## alumina, Al PKA, corundum lattice, primary knock-on atom with 6 bonds to O, 190-atom simulation cell at 0 K, initial velocity along [1 -0.1 -0.9 0.02], 42° off the direction of a bond partner, impact parameter 0.5 Å for the Al atom 2.8 Å ahead, one run at a recoil energy of 88.7 eV
r2SCAN molecular dynamics results
PE at 406.73 fs, referenced to the perfect lattice: 17.89 eV

## ordered Si0.5Ge0.5 [F-43m, No. 216], Ge PKA, single 22.6 eV recoil along [-0.2 -1 -0.57] in a 144-atom cell at 0 K, 4-fold Si coordination, launched 29° from the vector to a bonded neighbour, initial line of flight passing 1.2 Å from the Si atom 2.1 Å ahead
RPBE on r2SCAN geometries results
remark: not checked against measurements
maximum potential energy along the trajectory relative to the perfect crystal: 17.33 eV

## magnesium oxide [Fm-3m, No. 225], O PKA, single 42.8 eV recoil along [0.2 -0.44 1] in a 184-atom cell at 0 K, 6-fold Mg coordination, launched 26° from the vector to a bonded neighbour, initial line of flight passing 0.8 Å from the Mg atom 4.6 Å ahead
HSE06 on r2SCAN geometries results
remark: not checked against measurements
maximum potential energy along the trajectory relative to the perfect crystal: 30.92 eV

## SiC [F-43m], recoiling C atom, bonded to 4 Si, 184-atom cell at 0 K, kicked about 3° off [110], 33° from pointing at a bonded neighbour, on a line that passes 0.2 Å from the C atom 3.1 Å ahead, one trajectory after a recoil of 24.8 eV
r2SCAN molecular dynamics results
PE at 2.25 fs, referenced to the perfect lattice: 2.80 eV
PE at 3.39 fs, referenced to the perfect lattice: 6.33 eV
PE at 5.19 fs, referenced to the perfect lattice: 10.93 eV
PE at 7.29 fs, referenced to the perfect lattice: 9.40 eV
PE at 11.31 fs, referenced to the perfect lattice: 10.83 eV
PE at 16.66 fs, referenced to the perfect lattice: 15.60 eV

## silicon [Fd-3m, No. 227], Si PKA, single 14.3 eV recoil along [0.77 -1 0.16] in a 144-atom cell at 0 K, 4-fold Si coordination, launched 43° from the vector to a bonded neighbour, initial line of flight passing 0.7 Å from the Si atom 3.8 Å ahead
r2SCAN molecular dynamics results
PE at 38.06 fs, referenced to the perfect lattice: 8.76 eV
PE at 57.57 fs, referenced to the perfect lattice: 10.40 eV
PE at 84.37 fs, referenced to the perfect lattice: 12.17 eV

## silicon nitride, N PKA, β-Si3N4 structure, PKA off the threefold axes with 3 Si neighbors, 182-atom supercell, 0 K, recoil direction ~3° from [11-20] and 60° from the direction to a bonded neighbor, impact parameter 1.4 Å with the N atom 2.5 Å ahead, single trajectory, PKA energy 24.8 eV
r2SCAN molecular dynamics results
PE at 26.78 fs, referenced to the perfect lattice: 17.02 eV
PE at 39.28 fs, referenced to the perfect lattice: 19.97 eV
PE at 58.03 fs, referenced to the perfect lattice: 16.72 eV
PE at 86.48 fs, referenced to the perfect lattice: 17.02 eV
PE at 129.68 fs, referenced to the perfect lattice: 17.37 eV
PE at 197.01 fs, referenced to the perfect lattice: 15.95 eV

## germanium [Fd-3m, No. 227], Ge PKA, PKA bonded to 4 Ge, 144-atom supercell, T = 0 K, recoil about 3° off [110] and 37° from the direction to a bonded neighbor, impact parameter 0.2 Å with the Ge atom 4.0 Å ahead, single trajectory at a PKA energy of 32.6 eV
r2SCAN results
remark: not checked against measurements
maximum potential energy along the trajectory relative to the perfect crystal: 23.48 eV

## aluminum nitride [P6_3mc, No. 186], Al PKA, wurtzite structure, bonded to 4 N, 192-atom cell at 0 K, kicked along [-0.7 1 -0.3 0.12], 50° from pointing at a bonded neighbour, on a line that passes 0.8 Å from the Al atom 3.0 Å ahead, one trajectory after a recoil of 39.1 eV
RPBE on r2SCAN geometries results
remark: not checked against measurements
maximum potential energy along the trajectory relative to the perfect crystal: 28.24 eV